Simulation summary

NaYO<sub>2</sub> (space group P3m1)
functional: r²SCAN+rVV10
formation energy: -3.07 eV/atom

PbPdCl<sub>6</sub> (space group R-3m)
functional: r²SCAN+rVV10
formation energy: -0.87 eV/atom

TiVSi (space group Pnma)
functional: DFT-PBE
formation energy: -0.68 eV/atom

K2Ag3Au3Se4 (space group P-3m1)
functional: hybrid DFT (HSE06)
formation energy: -0.50 eV/atom